{"compound": "magnesium germanium nitride", "space_group": "R-3m, no. 166", "system": "-1.5% biaxial strain in the (10-10) plane", "method": "r²SCAN", "remark": "without LO-TO splitting", "top zone-centre optical mode [cm-1]": 720}
{"compound": "BaAgAuTe2", "space_group": "Cmme, no. 67", "method": "optPBE-vdW", "me* [m_0]": 0.25}
{"compound": "magnesium hexafluorostannate", "space_group": "Fm-3m, no. 225", "method": "optB88-vdW", "cell volume per atom [Å^3/atom]": 16.1}
{"compound": "FeAgNi", "space_group": "I4mm, no. 107", "system": "on the lattice of FeRhNi", "method": "SevenNet-l3i5 (machine-learned potential)", "remark": "doubtful: it relaxed to a cell whose proportions differ from the given one's by over 8%", "lowest optical phonon frequency at Γ (imaginary shown as negative) [cm-1]": 139.1}